Simulation summary

rev-vdW-DF2 predicts that an ordered monolayer of the alkene C13H27N (Si-H* + R-CH=CH2 → Si-CH2CH2R*, R = 11-aminoundecyl) on Si(111), with one H on each top Si atom (3.91 molecules per nm², 2 per cell) (remark: this kind of calculation missed its lab check; such tilts were far too large) has a mean tilt angle θ of the tails relative to the surface normal of 50 °.